CH2CCHCCH* → CHCCHCCH* + H* on Mo(110)
functional: rev-vdW-DF2
remark: not checked against measurements
reaction energy with each species adsorbed separately: -0.69 eV

CH2CHCHCH2O* → CH2CHCCH2O* + H* on Ru(10-11)
functional: rev-vdW-DF2
remark: not checked against measurements
reaction energy with each species adsorbed separately: -0.47 eV

the reaction Al(C2H5)3Cl* → Al(C2H5)3* + Cl* on Al-terminated θ-CuAl2(001)
functional: optB88-vdW//rev-vdW-DF2
remark: this method puts whole depositions too far uphill
reaction energy with each species adsorbed separately: -0.03 eV

(2×1) Si(100) with Cl on every dimer atom, one each, etch step (*Ge)SiCl3 + Cl2(g) → *GeCl + SiCl4(g) (Cl2 breaking the last Si-Ge back bond; once the site has reacted with 2 Cl2; Ge in place of two of the site's Si neighbours), in-plane supercell area: 1.18 nm2
functional: RPBE//r2SCAN+rVV10
remark: not checked against measurements; includes the strain of a crowded layer
reaction energy ΔE = E(separated products) − E(separated reactants): -4.79 eV

reaction MoOCl4* + SiCl3* → MoOCl3* + SiCl4* on Si-terminated hexagonal MoSi2(10-11)
functional: rev-vdW-DF2
remark: this method puts whole depositions too far uphill
reaction energy with each species adsorbed separately: -0.03 eV

the reaction TaCp(CO)2* → TaCp(CO)* + CO* on Si-terminated TaSi2(10-12)
functional: r2SCAN+rVV10//rev-vdW-DF2
remark: this method puts whole depositions too far uphill; the surface itself rearranges
reaction energy with each species adsorbed separately: -0.62 eV

methylated amorphous SiO2 (a model of SiOCH), with 2.8 Si-CH3 and 1.4 OH per nm², reaction butanal → C4H8O(CH3)* (in which the surface's Si-C bond parts, with what it took from the surface in brackets), 1.45 nm² cell
functional: rev-vdW-DF2//r2SCAN+rVV10
remark: not checked against measurements; one patch of a glass that a learned potential made; the slab may have a lower form
reaction energy to the adsorbed products, relative to the separated reactants: -1.52 eV

ligand-dissociation step Rh(cyclo[CCHCHCHCH])(CO)2* ⟶ Rh(CO)2* + cyclo[CCHCHCHCH]* at the Rh(111) surface
functional: r2SCAN+rVV10//rev-vdW-DF2
remark: this method puts whole depositions too far uphill; a ligand is bound by another atom than usual; the slab's lower magnetic state isn't used
reaction energy with each species adsorbed separately: 0.74 eV

bare W(110), reaction CF3C2H4SH → C3H4F3S* + H* (by S-H scission), 1.13 nm² cell
functional: rev-vdW-DF2//r2SCAN+rVV10
remark: not checked against measurements
reaction energy to the adsorbed products, relative to the separated reactants: -3.14 eV

β-Si3N4(0001) with 6.0 OH and 6.0 NH per nm², carrying the product of O-H* + Ru(EtCp)2 → O-Ru(EtCp)* + EtCpH, reaction Ru(EtCp)* + H2 → RuH* + EtCpH, 1.50 nm² periodic slab model
functional: optB88-vdW//r2SCAN+rVV10
remark: not checked against measurements; the slab has a lower form
reaction energy to the adsorbed products, relative to the separated reactants: 0.16 eV
ΔE_rxn (separated reactants → separated products, surface annealed): 3.44 eV

reaction Ir(acac)3* + O* → Ir(acac)2* + CH3C(O)2CHC(CH3)O* on Ir(111), acac: acetylacetonate
functional: rev-vdW-DF2
remark: this method puts whole depositions too far uphill
reaction energy with each species adsorbed separately: -0.84 eV

the reaction AlCl3F* → AlCl2F* + Cl* on Al-terminated γ-TiAl(110)
functional: r2SCAN+rVV10//rev-vdW-DF2
remark: this method puts whole depositions too far uphill; the slab's lower magnetic state isn't used
reaction energy with each species adsorbed separately: -0.16 eV

surface reaction TiI4(ads) + SiI3(ads) → TiI3(ads) + SiI4(ads) on Si-terminated C54 TiSi2(111)
functional: optB88-vdW//rev-vdW-DF2
remark: this method puts whole depositions too far uphill
reaction energy with each species adsorbed separately: 0.65 eV

bare (100) face of TiN, reaction [CH3O]* + Mo(PhEt)2 → [CH3O]Mo(PhEt)* + PhEt (Mo(PhEt)2 = bis(ethylbenzene)molybdenum) at a full inhibitor layer of trimethoxy(propyl)silane (bound by Si(nPr)(OMe)3 → SiC5H13O2* + CH3O*; 1.7 per nm²), less one molecule per cell,, 1.78 nm² periodic slab model
functional: optB88-vdW//r2SCAN+rVV10
remark: not checked against measurements; its electronic state is in doubt
reaction energy to the adsorbed products, relative to the separated reactants: -1.65 eV
net reaction energy with reactants and products at infinite separation: -0.81 eV

amorphous HfO2 film surface with an areal OH density of 6.7/nm², reaction O-H* + HfCp(NMe2)3 → O-Hf(C5H5)(NMe2)2* + HNMe2 (HfCp(NMe2)3 = (cyclopentadienyl)tris(dimethylamido)hafnium) at a full inhibitor layer of pyrrole (bound by pyrrole + OH* → C4H4N* + H2O; 3.3 per nm²), 1.19 nm² periodic slab model
functional: HSE06-D3(BJ)//r2SCAN+rVV10
remark: not checked against measurements; a surface atom is drawn up, over an unknown barrier; one patch of a glass that a learned potential made; other bonds change too
reaction energy to the adsorbed products, relative to the separated reactants: -0.28 eV
net reaction energy with reactants and products at infinite separation: -0.34 eV

the reaction CHCHCHCC* → CHCHCH* + C2* on Si-terminated CoSi2(111) precovered with 16.1 Si per nm², 1.12 nm² cell
functional: optB88-vdW//rev-vdW-DF2
remark: not checked against measurements; the products may have a lower form, or attract
reaction energy with each species adsorbed separately: 1.36 eV